First-principles data

Calculations on the reaction CH3OH* → CH2OH* + H* on Ru(10-15) precovered with 1.2 dmpd per nm² (1.69 nm² cell, dmpd: 2,4-dimethylpentadienyl) with r2SCAN+rVV10//rev-vdW-DF2 (remark: the same calculation in rev-vdW-DF2 missed its lab check on clean surfaces' barriers; any barrier to entering the layer is left out) yield a transition-state level on the energy profile, with the gas-phase reactant as zero of -0.53 eV.